Simulation summary

Calculations on ZnAlInTiO<sub>6</sub> (R3, #146) with LDA+U yield a hole conductivity effective mass (directional harmonic mean) of 2.181 m_0, an arithmetic mean of the Voigt and Reuss shear moduli of 72.92 GPa, a modulus of elasticity (Hill average) of 195.5 GPa, a C11 of 339.0 GPa, a C12 of 182.2 GPa and a C13 of 125.5 GPa.

With DFT-PBEsol, we obtain for Cs<sub>3</sub>Br<sub>2</sub>Cl (Cmcm, #63) a hole conductivity effective mass (directional harmonic mean) of 1.734 m_0, an arithmetic mean of the Voigt and Reuss shear moduli of 5.45 GPa, a modulus of elasticity (Hill average) of 14.30 GPa, a max. Γ phonon freq. (computed cell) of 111.1 cm-1, an energy of mixing ΔE<sub>mix</sub> (reference states: CsCl and CsBr, both in space group P63/mmc) of 3.095 meV/atom and a Hill-averaged Poisson ratio of 0.313.

With DFT-PBEsol, we obtain for Cd4BeSeTe4 (R3m) a hole conductivity effective mass (directional harmonic mean) of 0.175 m_0.

With DFT-r2SCAN, we obtain for Sc<sub>3</sub>In<sub>2</sub>GaN<sub>6</sub> (Amm2, #38) a hole conductivity effective mass (directional harmonic mean) of 0.643 m_0.

Calculations on Mg<sub>2</sub>Al<sub>2</sub>O<sub>5</sub> (Ima2, #46) with r²SCAN+D3(BJ) (remark: doubtful) yield a hole conductivity effective mass (directional harmonic mean) of 1.339 m_0.

Calculations on Ga<sub>2</sub>Al<sub>2</sub>S<sub>2</sub>TeSe<sub>3</sub> (P1, #1) with DFT-PBEsol yield a hole conductivity effective mass (directional harmonic mean) of 0.451 m_0, an arithmetic mean of the Voigt and Reuss shear moduli of 20.23 GPa, a modulus of elasticity (Hill average) of 49.78 GPa, a max. Γ phonon freq. (computed cell) of 464.1 cm-1, an energy of mixing ΔE<sub>mix</sub> (reference states: GaAlSSe<sub>2</sub> and GaAlSTe<sub>2</sub>, both in space group Cc) of 2.968 meV/atom and a Hill-averaged Poisson ratio of 0.230.

With DFT-PBEsol, we obtain for Sr<sub>3</sub>Ca<sub>2</sub>Bi<sub>2</sub>O<sub>2</sub> (P-4m2, #115) a hole conductivity effective mass (directional harmonic mean) of 0.165 m_0 and a max. Γ phonon freq. (computed cell) of 395.7 cm-1.

Calculations on KAlSe<sub>2</sub> (I-42d, #122) with LAK yield a hole conductivity effective mass (directional harmonic mean) of 0.831 m_0.

With BEEF-vdW, we obtain for LuScSi<sub>2</sub>O<sub>7</sub> (C2, #5) (remark: doubtful) a hole conductivity effective mass (directional harmonic mean) of 2.844 m_0.

Calculations on In2ZnZrN4 (Pm) with DFT (LDA) yield a hole conductivity effective mass (directional harmonic mean) of 0.394 m_0.

Calculations on SrPdO<sub>3</sub> (P6<sub>3</sub>22, #182) with SCAN+rVV10 yield a hole conductivity effective mass (directional harmonic mean) of 2.590 m_0.

Calculations on AuS<sub>2</sub>Br (C222<sub>1</sub>, #20) with rVV10 (remark: doubtful) yield a hole conductivity effective mass (directional harmonic mean) of 1.762 m_0.

With r²SCAN+D3(BJ), we obtain for SrSnO<sub>2</sub> (Pmmn, #59) a hole conductivity effective mass (directional harmonic mean) of 1.531 m_0.

With MN15-L, we obtain for Rb<sub>2</sub>MgCdAs<sub>2</sub> (P-4m2, #115) a hole conductivity effective mass (directional harmonic mean) of 0.521 m_0.

With mTASK, we obtain for thallium lead triiodide (TlPbI<sub>3</sub>) (R-3, #148) a hole conductivity effective mass (directional harmonic mean) of 0.534 m_0.

Calculations on Sr<sub>2</sub>TiPbO<sub>6</sub> (C2/m, #12) with DFT-PBEsol (remark: doubtful) yield a hole conductivity effective mass (directional harmonic mean) of 2.012 m_0.